Compound	Symmetry	Case	Theory	Remark	net magnetization [μB/atom]
AuNi(001) surface	P4/nmm, No. 129	6.9 Å film	DFT (PBEsol)	-	0.28
Mn3BaAs3(10-10) surface	P6_3/m, No. 176	15.0 Å film	EV93	-	0.21
FeBaP(101) surface	P4/nmm, No. 129	10.6 Å film	r2SCAN meta-GGA	doubtful: the cell isn't fully relaxed	0.38
CuNi3Co6(010) surface	Amm2, No. 38	12.3 Å film	HSE06 hybrid DFT	-	1.43
OsK2CsO4(100) surface	I-4m2, No. 119	9.6 Å film	HSE06 hybrid DFT	-	0.12
Ni2PdCo(100) surface	I-4m2, No. 119	8.9 Å film	HSE06 hybrid DFT	doubtful: the cells may be in different spin or electronic states, so their differences needn't come from the stated change	1.08
Os2PbSnBa2O12	C2, No. 5	-	DFT (PBEsol)	-	0.10
Mn2FeB2	P4/mbm	-	TM	-	1.00
InMnVF6	P312	-	HSE06 hybrid DFT	-	0.78
SnIn4AlMn6Zr	P-6m2, No. 187	-	BEEF-vdW	-	1.23
Pt6IrFe	I4/mmm, No. 139	-	HISS	-	0.71
ScMnRuSi2	I-4m2	-	r2SCAN+rVV10	-	0.57
H2CoO2	P-3m1, No. 164	-	r2SCAN+rVV10	-	0.60
Ba4MnCuSi6	Fmm2	-	HSE06 hybrid DFT	not the ground state	0.36
Al4Cr(101) surface	I4/m, No. 87	12.1 Å film	DFT (PBEsol)	-	0.22
NiGaSi2O6	R3	-	BLYP	-	0.12
Co5IrSc6(010) surface	Cmmm, No. 65	13.1 Å film	DFT (PBEsol)	-	0.00
NpS2	P4/nmm	-	r2SCAN meta-GGA	-	1.26
AlCu4Sc5	-	slab cut parallel to the (101) plane, about 13 Å thick ({510} on the underlying cubic axes), with Au for the outermost Cu	DFT (PBEsol)	-	0.00
FeCo3	P-3m1	-	HSE06 hybrid DFT	-	2.04
NdSF(001) surface	P4/nmm, No. 129	13.6 Å film	DFT (PBEsol)	-	1.00
Pt2IrCo3Ti2	C2/m, No. 12	-	DFT (PBEsol)	-	0.28
Ni5Co	P4/mmm, No. 123	-	HSE06 hybrid DFT	-	0.97
ScFe6Ge6	P6/mmm	(10-11) surface, 3.8 Å film	DFT (PBEsol)	not the ground state	0.61